| crystal | space group | system | theory | defect formation energy [eV] |
|---|---|---|---|---|
| MoCuAl$_{2}$ | Cmmm | neutral molybdenum vacancy, 32-atom supercell, referenced to the pure elements | MACE-MPA-0 (machine-learned potential) | 0.99 |